DFT results

r²SCAN run on monoclinic HfNb2TiO8 (Pm), +1.2% uniaxial strain along [100] finished: electronic DOS in a window of about ±0.4 eV centered on the Fermi energy = 0.432 states/eV per atom, energy relative to the unstrained structure = 0.629 meV per atom, σ_uniaxial (tensile > 0) = 1.705 GPa
LDA (VWN) run on rhombohedral TaNbC2 (R-3m) finished: electronic DOS in a window of about ±0.4 eV centered on the Fermi energy = 0.342 states/eV per atom
r²SCAN run on tetragonal La3Ti2ScO9 (P4/mmm) finished: electronic DOS in a window of about ±0.4 eV centered on the Fermi energy = 0.399 states/eV per atom
GGA-PBE run on Fe13Mn3 (P4/mmm) finished: electronic DOS in a window of about ±0.4 eV centered on the Fermi energy = 1.073 states/eV per atom, near-EF spin polarization = 42.61 %, max. atomic spin moment ms = 2.272 μ_B
GGA-PBEsol run on monoclinic Nb2W2As3P5 (Cm), +1% uniaxial strain along [010] (remark: doubtful: the average over energy may be far from the value at the Fermi level itself, and can even change the other way) finished: electronic DOS in a window of about ±0.4 eV centered on the Fermi energy = 0.296 states/eV per atom
GGA-PBE run on trigonal Ni4Cu3In7 (P3m1) (remark: doubtful) finished: electronic DOS in a window of about ±0.4 eV centered on the Fermi energy = 0.763 states/eV per atom
optB86b-vdW run on SbBN2 (Amm2) finished: electronic DOS in a window of about ±0.4 eV centered on the Fermi energy = 0.401 states/eV per atom
LDA run on orthorhombic WTiO4 (Pmn21), +2% biaxial strain in the (001) plane finished: electronic DOS in a window of about ±0.4 eV centered on the Fermi energy = 0.442 states/eV per atom
rev-vdW-DF2 run on monoclinic W2SnMoSe4Te4 (Cm), -1% biaxial strain in the (100) plane finished: electronic DOS in a window of about ±0.4 eV centered on the Fermi energy = 0.236 states/eV per atom, energy relative to the unstrained structure = 2.237 meV per atom, average in-plane stress (σxx + σyy)/2 (tensile > 0) = -1.370 GPa
AM05 run on cubic perovskite SrCoO3 (Pm-3m), spins alternating (111) planes (remark: doubtful) finished: electronic DOS in a window of about ±0.4 eV centered on the Fermi energy = 0.979 states/eV per atom
WC run on Ti3AlC2 MAX phase, +3% uniaxial strain along [0001] finished: electronic DOS in a window of about ±0.4 eV centered on the Fermi energy = 0.347 states/eV per atom, energy relative to the unstrained structure = 9.733 meV per atom, σ_uniaxial (tensile > 0) = 8.106 GPa
GGA-PBEsol run on tetragonal LaMn4Al8 (I4/mmm), -0.75% biaxial strain in the (001) plane finished: electronic DOS in a window of about ±0.4 eV centered on the Fermi energy = 0.714 states/eV per atom, near-EF spin polarization = -15.72 %, max. atomic spin moment ms = 2.130 μ_B, energy relative to the unstrained structure = 1.575 meV per atom, average in-plane stress (σxx + σyy)/2 (tensile > 0) = -2.044 GPa